Sn$_{5}$Sr$_{3}$Li$_{2}$(010) [Cmcm] was studied in DFT-r2SCAN (remark: on (010), N next to Sr, H to Sn and Sr), where its barrier to splitting gaseous NH3 in r2SCAN equals 0.48 eV, its barrier to splitting adsorbed NH3 in r2SCAN equals 1.10 eV, its transition-state energy for splitting NH3 in r2SCAN equals 0.476 eV and its energy of NH3's fragments side by side in r2SCAN equals -0.34 eV.
Within DFT-r2SCAN, the (130) surface of HfTi2P [Cmcm] (remark: on (130), with the saddle 0.67 eV below the gas) is found to have a barrier to splitting gaseous NH3 in r2SCAN of 0.00 eV.